Formula  Symmetry  Case  Method  Remark  [ρ(B) − ρ(0)]/ρ(0) (orbital, B ⊥ J, mean of three axes, Bλ = 100 T nm) [%]  [ρ(B) − ρ(0)]/ρ(0) (orbital, B ⊥ J, mean of three axes, Bλ = 1000 T nm) [%]  Three-axis-averaged longitudinal orbital magnetoresistance at Bλ = 100 T·nm [%]  Three-axis-averaged longitudinal orbital magnetoresistance at Bλ = 1000 T·nm [%]
Ga1 Ni1 Zr1  P6̄2m  after r2SCAN structural relaxation  r2SCAN with spin–orbit coupling + Boltzmann transport with a constant mean free path  not checked against measurements  0.57  34  0.33  19
rammelsbergite (NiAs2)  Pnnm  r2SCAN structure, axes c < a < b  PBEsol + Boltzmann transport with a constant mean free path  not checked against measurements  0.98  35  0.52  16